Q: What does DFT-HSE06 give for monoclinic ordered Hf0.5Zr0.5WC2 (space group P2/m)?
A: The density of states within about 0.2 eV of the Fermi level is 0.219 states/eV per atom.

Q: What does PBEsol+SOC give for trigonal Li3ErBi2 (space group P-3m1)?
A: The density of states within about 0.2 eV of the Fermi level is 1.363 states/eV per atom, the largest spin moment on one atom is 2.325 μB and the largest orbital moment on one atom, in size is 3.166 μB.

Q: What does r2SCAN+rVV10 give for monoclinic nickel monogermanide (space group C2/m) (biaxially strained by +1.5% in the (001) plane)?
A: The density of states within about 0.2 eV of the Fermi level is 0.371 states/eV per atom, the energy relative to the unstrained cell is 4.792 meV/atom and the mean in-plane stress, positive in tension is 3.953 GPa.

Task: estimate the rev-vdW-DF2 result for monoclinic MoSnSSe3 (space group Cm).
Answer: density of states within about 0.2 eV of the Fermi level 0.423 states/eV per atom

Task: estimate the DFT-HSE06 result for cubic Co3Ge (space group Fm-3m).
Answer: density of states within about 0.2 eV of the Fermi level 0.384 states/eV per atom, spin polarisation near the Fermi level -35.54 % and largest spin moment on one atom 1.938 μB

Task: estimate the HLE17 result for tetragonal Y4HfRh5 (space group P4/mmm) (under uniaxial strain of +1.5% in the [001] direction).
Answer: density of states within about 0.2 eV of the Fermi level 0.506 states/eV per atom

Task: estimate the optB88-vdW result for rhombohedral Mg2IrZnO6 (space group R3).
Answer: density of states within about 0.2 eV of the Fermi level 0.711 states/eV per atom

Q: What does DFT (LDA) give for monoclinic ScCr5 (space group C2/m)?
A: The density of states within about 0.2 eV of the Fermi level is 0.887 states/eV per atom.

Q: What does DFT-PBEsol give for cubic Ir7Sn (space group Fm-3m) (remark: doubtful: the average over energy may be far from the value at the Fermi level itself, and can even change the other way)?
A: The density of states within about 0.2 eV of the Fermi level is 0.801 states/eV per atom.

Task: estimate the r2SCAN-L result for rhombohedral MgNi4Ga3 (space group R-3m).
Answer: density of states within about 0.2 eV of the Fermi level 0.441 states/eV per atom

Task: estimate the rMS-RPBEl result for orthorhombic ordered In0.5Al0.5Sb0.25As0.75 (space group Cmmm).
Answer: density of states within about 0.2 eV of the Fermi level 0.465 states/eV per atom

Q: What does WC give for rhombohedral Ca2HfBiO6 (space group R3) (under uniaxial strain of +2% in the [1-100] direction)?
A: The density of states within about 0.2 eV of the Fermi level is 0.374 states/eV per atom.